Within transition-state theory on optB88-vdW//r2SCAN+rVV10, the reaction [C5H4N]* + Ru(tmm)(CO)3 → [C5H4N]Ru(tmm)(CO)2* + CO (Ru(tmm)(CO)3 = tricarbonyl(trimethylenemethane)ruthenium) at a full inhibitor layer of pyridine (bound by pyridine → C5H4N* + ½ H2; 4.7 per nm²) on bare W(110) surface (1.48 nm² supercell, gas pressure 10 Pa) (remark: not checked against measurements; from a constrained structure, not a true saddle; other bonds change too; with estimated vibrations) is found to have a log10 of the surface reaction rate constant relative to the adsorbed state, k in s⁻¹, T = 250 °C of -19.5.
substitutional F on the O site in amorphous In-Zn-O (In:Zn = 1:3) (at the oxygen position bound to zinc at 1.95, 2.00 and 2.03 Å and to indium at 2.05 Å before defect formation) was studied in HSE06 (remark: a learned potential made the glass; not checked against measurements; one site in one model; includes a lasting rearrangement of the glass), where its (1+/1-) charge transition level below the CBM equals -1.42 eV.
An In atom (bonded to 5 O; to 6 O without the defect; 2.45 Å from the defect) at an O vacancy (charge 0; the missing O was bonded to 1 In, 1 Ga and 2 Zn; nearest metals Zn at 1.8 Å, Ga at 2.1 Å, In at 2.5 Å, Zn at 2.6 Å and Zn at 2.9 Å) in amorphous multicomponent oxide with In, Ga and Zn cations in a mole ratio of 1:1:2 was studied in r2SCAN (remark: not checked against measurements; a learned potential made the glass; with the core hole its sign may differ), where its In 1s XPS binding energy shift (initial-state approximation) referenced to the mean of all In sites in the defect-free film equals -0.08 eV and its In 1s binding energy shift in the initial-state approximation, relative to the same atom without the defect equals 0.30 eV.
A free-standing (010) nanofilm (thickness 0.62 nm) of titanium disilicide (TiSi₂) [Fddd] (a < b < c, 9 atomic layers thick, both surfaces Si-terminated and cut 0.72 Å above the next Ti layer, ordered Cl adlayer of 4.9 atoms/nm² on the top surface) was studied in PBEsol on rescaled r2SCAN geometries (remark: not checked against measurements), where its [E(slab + n Cl) − E(slab) − (n/2) E(Cl₂)]/n without ZPE equals -2.43 eV.
Within r2SCAN-D4/SMD//B3LYP-D4, aqueous-phase scission of the germanium–oxygen bond in GeF₃-OGe(OH)₃ (a molecular model for GeO₂) by HF (plus 3 explicit H2O, etchant conc. 1 M, proceeding associatively on a path other than the lowest found) (remark: this method missed its lab check; rough, as a constrained structure stands in for a saddle) is found to have a Gibbs free energy barrier at 25 °C (largest rise from the reactants or any preceding minimum) of 30.5 kJ mol⁻¹.
The reaction Al (adatom) + Si (top layer) → Al (top layer) + Si (adatom) (an adatom's exchange into the top layer) on clean Si(001)-2×1 with +3.0% in-plane biaxial strain (2.51 nm² simulation cell) was studied in rev-vdW-DF2//r2SCAN+rVV10 (remark: not checked against measurements; a bare dimer is flat rather than buckled in some state; its electronic state is in doubt; on this stretched face a flat dimer may be lower), where its barrier height equals 0.85 eV and its reverse barrier height Eb,rev equals 0.36 eV.
breithauptite (nickel monoantimonide) [P6₃/mmc] (single-crystalline, (0001) top surface, I ∥ [112̄0], specularity parameter p = 0 at all surfaces) was studied in r2SCAN + a Boltzmann size-effect model (remark: not checked against measurements; its bulk resistivity comes from a calculation that missed its lab check), where its 295 K resistivity of a square nanowire, 5 nm × 5 nm cross-section equals 30.9 uOhm cm, its 295 K resistivity of a square nanowire, 10 nm × 10 nm cross-section equals 19.1 uOhm cm and its 295 K resistivity of a square nanowire, 20 nm × 20 nm cross-section equals 13.2 uOhm cm.
fluorine interstitial (F_i) in a-In-Ga-Zn-O with In:Ga:Zn = 2:2:1 (site where it relaxes to a fluoride ion in the -1 charge state, d(F–In) = 2.16, 2.19, 2.62 Å, EF = EC, μ_F = ½E(F₂)) was studied in r2SCAN (remark: a learned potential made the glass; not checked against measurements; one site in one model), where its E_f (q = -1) equals -3.66 eV.